Computed values

MnZnCd2In3 in #12; r²SCAN; mean distance from the Mn site to its 12 nearest neighbours: 3.021 Å
Co4Pd3Mn2 in #12; PBEsol; mean distance from the Mn site to its 12 nearest neighbours: 2.614 Å
Mn3Ni7 in C2/m; r²SCAN (remark: not the ground state); mean distance from the Mn site to its 12 nearest neighbours: 2.534 Å
CoMnNi4 in #6; PBEsol; mean distance from the Mn site to its 12 nearest neighbours: 2.473 Å
Mn2Pd8Ga in #12; PBEsol (remark: not the ground state); mean distance from the Mn site to its 12 nearest neighbours: 2.722 Å
Co2MnNi6 in #12; r²SCAN; mean distance from the Mn site to its 12 nearest neighbours: 2.510 Å
Fe2Pt3Mn2 in #12; PBEsol (remark: not the ground state); mean distance from the Mn site to its 12 nearest neighbours: 2.704 Å